With r2SCAN, we obtain for Pt7Na3B2 (space group R-3m, rhombohedral) a modulus of rigidity (G) of 56 GPa and a Young modulus of 148 GPa. Calculations on Re2N (space group P63/mmc, hexagonal) (species: O2) with r2SCAN yield an energy liberated on incorporation of O2 of 4.80 eV per molecule and a first-step gravimetric O2 capacity of 16.6 %. With r2SCAN, harmonic, we obtain for L12 Rh3Ta a softest optical mode frequency at the Γ point (r2SCAN, negative for an unstable mode) of 125 1/cm, a maximum Γ-point phonon frequency ω_max (r²SCAN, no non-analytic term correction) of 229 1/cm, an ω_min at cell-doubling q-points (r2SCAN, negative if imaginary) of 83 1/cm, a frequency of the most unstable phonon mode from r2SCAN (negative, or 0 if all modes are stable) of 0 1/cm, a r²SCAN maximum phonon frequency ω_max of 268 1/cm and a ⟨ω_ph⟩ (r2SCAN) of 166 1/cm. With r2SCAN, we obtain for a Ga16Au10Na5(10-10) slab (space group P63/m, hexagonal) a surface energy σ of 0.74 J/m². Calculations on AgSbTeO6 (space group P-31c, trigonal) with perturbation theory (r2SCAN) yield a high-frequency dielectric constant ε_∞ used in the AMSET calculation of 4.0. Calculations on scheelite-type ZnCaF4 with Boltzmann equation in r2SCAN yield a relative coherence contribution to the lattice thermal conductivity at 300 K (r2SCAN) of 28.58 %, an anisotropy factor κ_lat(max)/κ_lat(min) at T = 300 K from the BTE with the r2SCAN meta-GGA of 1.37, a κ_lat along the lowest-conductivity axis (T = 300 K, BTE, r²SCAN) of 1.71 W/(m·K), a mean relative phonon linewidth at 300 K (r2SCAN) of 6.3 % and a κ_l,avg (300 K, phonon BTE, r2SCAN) of 2.13 W/(m·K). Measurements on BaSnO3 (Pm-3m) find a band gap of 3.1 eV (perovskite). Calculations on cubic perovskite barium tin oxide with DD-RSH-CAM with spin-orbit coupling yield a calculated E_gap of 3.84 eV. With r2SCAN+U, we obtain for calcite-type vanadium(III) borate a calculated Kane parameter E_p for the transition across the lowest direct bandgap of 0.00 eV, a calculated absorption onset relative to the band gap of 0.54 eV, a birefringence at 589 nm of 0.326 and a n(589 nm) of 1.95. With r2SCAN's bands fitted to HSE06's (with spin-orbit coupling), we obtain for SnZrSe4 (space group P-3m1, trigonal) (temperature: 900, bands: hse06, carriers: electrons, doping: 19) an E_CBM − E_VBM of the bands used (HSE06+SOC) of 0.89 eV. Calculations on PbCuAsO4 (space group P-1) with strained cells' stresses (r2SCAN+U+rVV10) yield an AMSET input longitudinal modulus of 69 GPa. Calculations on FeB2 (space group Pnma) with r2SCAN+rVV10 yield a density of 6.08 g/cc, a decomposition energy ΔE_d (compound minus competing phases) of 32 meV atom⁻¹ and a cohesive energy E_c of 5.98 eV atom⁻¹. Calculations on Ca3BO3P (space group P63/mmc, hexagonal) with r2SCAN+rVV10 yield a density of 2.69 g/cc, a decomposition energy ΔE_d (compound minus competing phases) of -9 meV atom⁻¹ and a cohesive energy E_c of 5.77 eV atom⁻¹.